Calculated properties

Calculations on ordered ZnTe₀.₇₅Se₀.₂₅ [I4̄2m, #121] with r2SCAN+rVV10 yield a formation energy of -0.59 eV/atom.